Calculated properties

When gaseous TeO2Cl2 (name: dichlorodioxotellurium) is calculated with binary-encounter-Bethe (BEB) theory on G0W0 levels//ωB97X-D3(BJ) (remark: not checked against measurements), the electron energy at the peak of the ionization cross section is 78 eV.
When gaseous InMe2(iPr) (name: isopropyldimethylindium) is calculated with binary-encounter-Bethe (BEB) theory on G0W0 levels//ωB97X-D3(BJ) (remark: not checked against measurements), the electron energy at the peak of the ionization cross section is 72 eV.
We ran binary-encounter-Bethe (BEB) theory on G0W0 levels//ωB97X-D3(BJ) on gaseous Al(allyl)Me2 (name: (allyl)dimethylaluminium) (remark: not checked against measurements) and found that its electron energy at the peak of the ionization cross section is 68 eV.
When gaseous SiHBrI2 (name: bromodiiodosilane) is calculated with binary-encounter-Bethe (BEB) theory on G0W0 levels//ωB97X-D3(BJ) (remark: not checked against measurements), the electron energy at the peak of the ionization cross section is 56 eV.
When gaseous InBr3(NCMe) (name: (acetonitrile)tribromoindium) is calculated with binary-encounter-Bethe (BEB) theory on G0W0 levels//ωB97X-D3(BJ) (remark: not checked against measurements), the electron energy at the peak of the ionization cross section is 66 eV.
When gaseous AlH(NEt2) (name: (diethylamido)hydridoaluminium) is calculated with binary-encounter-Bethe (BEB) theory on G0W0 levels//ωB97X-D3(BJ) (remark: not checked against measurements), the electron energy at the peak of the ionization cross section is 68 eV.